Computed values

Crystal	Functional	Remark	Result
single W atom adsorbed on a pseudomorphic Ir bilayer on Ru(0001)	r²SCAN+rVV10	the program warned about an electronic state; the added element's arrangement is assumed	d(ad–Ir), shortest, most stable site 2.33 angstrom; height above the topmost atom of the clean surface at the most stable adsorption site 1.74 angstrom; Bader charge in the ground-state adsorption site 0.88 e; adatom local spin magnetic moment, magnitude, by Hirshfeld analysis at the energetically most favorable site 0.00 μ_B; E_hcp − E_fcc -0.246 eV
a single W adatom at a close-packed step of Ir(100)	r²SCAN+rVV10	the adatom is metastable, as it's lower once it enters or rearranges the surface	distance to the nearest Ir atom at the step's foot 2.45 angstrom; Bader atomic charge at the step foot 1.04 e; absolute Hirshfeld spin moment at the foot of the step 0.00 μ_B
single Co adatom on the Ta(110) surface alloy with 25 at.% Ir in the outermost layer	r²SCAN+rVV10	the added element's arrangement is assumed	d(ad–Ir), shortest, most stable site 2.43 angstrom; height above the topmost atom of the clean surface at the most stable adsorption site 1.48 angstrom; Bader charge in the ground-state adsorption site -0.33 e; adatom local spin magnetic moment, magnitude, by Hirshfeld analysis at the energetically most favorable site 1.88 μ_B